First-principles data

Formula, Space group, System, Method, EA [eV]
trigonal lead(II) iodide, "P3m1, No. 156", "nanosheet, 1 layer", rVV10, 4.0